triclinic Ho4Pt9Al24 (P-1) was studied in r²SCAN, where its volume per atom equals 16.8 A^3/atom.

monoclinic B4C (P2_1/m) was studied in r²SCAN+rVV10, where its volume per atom equals 7.2 A^3/atom.